First-principles data

compound & space group & case & functional & remark & result \\
\hline
(100)-oriented Hf1 P1 Te1 surface & Immm & 10.8 Å thick film & r²SCAN & - & average distance from each atom to its closest neighbor 2.554 angstrom; slab thickness d between the centres of the outermost atoms 10.10 angstrom; shortest nearest-neighbor distance 2.090 angstrom \\
Ga2 O7 Ti2 & P2₁/c & Zn-on-Ga substitution (ZnGa), 1 out of 8 & r²SCAN & - & total spin moment m_s of the cell 1 μ_B; highest spin moment of any atom 0.592 μ_B \\
As2 Ba1 Ge1 & I4̄2d & - & PET-MAD-S 1.6 (machine-learned potential) & - & bulk modulus B 44 GPa \\
Pb1 S2 Zn1 & P3m1 & - & DD-r2SCANH & - & calculated widest gap in the density of states around E_F 1.047 eV; calculated highest occupied to lowest unoccupied eigenvalue gap 1.047 eV \\
SrHOBr & C2/m & - & GW (G0W0@r2SCAN) & - & calculated widest gap in the density of states around E_F 6.835 eV; calculated highest occupied to lowest unoccupied eigenvalue gap 6.835 eV \\
La1 Ni4 Sn2 Y1 & P6̄m2 & Fe-on-Ni substitution (FeNi) (next to 1 La, 4 Ni, 3 Sn and 3 Y), 1 out of 16 & PBEsol & - & energy of substitution 1.1 eV \\
S2 Sb2 Te1 & R3̄m & - & PET-OMat-S+D3(BJ) (machine-learned potential) & - & bulk modulus B 42 GPa \\
Hf3 N5 Ti1 V1 & R3m & neutral Ti antisite on the Hf site (Ti_Hf) (site 3 of 3), 40 atoms per supercell & r²SCAN & - & mean outward NN displacement Δr around the defect -0.027 angstrom \\
O6 Ra2 Te1 Zn1 & Fm3̄m & Sb-on-Zn substitution (SbZn), 1 out of 4 & PET-MAD-S 1.6 (machine-learned potential) & - & energy of substitution 2.6 eV \\
C2 Ge7 Si7 & P1 & O-on-C substitution (OC) (next to 4 Si), 1 out of 4 & B3LYP & doubtful & calculated widest gap in the density of states around E_F 0.361 eV; calculated highest occupied to lowest unoccupied eigenvalue gap 0.361 eV \\
Au2 Mn1 Pd9 & P4/mmm & Ag-on-Au substitution (AgAu), 1 out of 4 & WC & - & electronic density of states near the Fermi level (within about 0.4 eV) 1.054 states/eV per atom; DOS spin polarization near E_F 2.20 %; highest spin moment of any atom 3.914 μ_B \\
Ag1 Al7 & P4/mmm & - & HSE06 & doubtful & electronic density of states near the Fermi level (within about 0.4 eV) 0.309 states/eV per atom \\